Simulation summary

ZrTaIr2Si2 (Pmn21), neutral Zr-on-Si antisite (next to 4 Ir, 2 Ta and 3 Zr), 24-atom cell by DFT (PBE) => density of states within about 0.4 eV of the Fermi energy 0.522 states/eV per atom
YCoGa5 (P4/mmm) by DFT (PBEsol) => density of states within about 0.4 eV of the Fermi energy 0.358 states/eV per atom